* amorphous InGaZnO4 (cooled at 3 K/ps), Zn atom (bonded to 4 O; to 5 O without the defect; 3.96 Å from the defect) at an O vacancy holding one H (charge +1; as H on metal; the missing O was bonded to 1 In and 2 Ga; nearest metals Ga at 1.5 Å, Ga at 2.0 Å, In at 2.5 Å, In at 3.2 Å and Ga at 3.6 Å): LAK on r2SCAN geometries (remark: such values missed their lab check; a learned potential made the glass; includes a lasting rearrangement of the glass) ⁶⁷Zn quadrupole coupling C_Q (eQV_zz/h) -26.0 MHz
* amorphous In-Ga-Zn oxide (In:Ga:Zn = 1:1:2), Zn atom (bonded to 4 O at 1.94 to 2.19 Å), defect-free, quenched sample 2: r²SCAN (remark: such values missed their lab check; a learned potential made the glass) ⁶⁷Zn quadrupole coupling C_Q (eQV_zz/h) 25.5 MHz, quadrupolar asymmetry parameter η<sub>Q</sub> 0.23
* amorphous indium gallium zinc oxide with an atomic ratio of In:Ga:Zn = 4:2:3, Zn atom (bonded to 5 O; 2.64 Å from the defect) at interstitial H (charge +1; as a hydroxyl; nearest metals Zn at 2.3 Å, In at 2.6 Å, In at 2.6 Å, Zn at 2.6 Å and In at 3.0 Å): HSE06 on r2SCAN geometries (remark: such values missed their lab check; a learned potential made the glass; the structure isn't a minimum in HSE06; includes a lasting rearrangement of the glass) ⁶⁷Zn quadrupole coupling C_Q (eQV_zz/h) 24.1 MHz
* amorphous In-Ga-Zn oxide (In:Ga:Zn = 1:1:4), Zn atom (bonded to 4 O; to 5 O without the defect; 2.69 Å from the defect) at interstitial H (charge +1; as a hydroxyl; nearest metals Ga at 2.5 Å, Zn at 2.5 Å, Zn at 2.6 Å, Zn at 2.7 Å and In at 2.8 Å): HSE06 on r2SCAN geometries (remark: such values missed their lab check; a learned potential made the glass) ⁶⁷Zn quadrupole coupling C_Q (eQV_zz/h) 16.7 MHz